First-principles data

Formula	Case	Theory	Remark	Shortest bond length O-Al [Å]	Longest bond length O-Al [Å]	Bond length O-C (to the adsorbate) [Å]
bare amorphous Al2O3	surface O atom (bonded to 2 Al, and to C of the adsorbate; 0.1 Å above the adsorbate-free surface's top heavy atom) beside intact adsorbed acetylacetone (enol), coverage 0.90 per nm²	r2SCAN+rVV10	one small patch, and a learned potential made the glass; at best metastable, as a reacted form is lower	1.79	2.00	1.43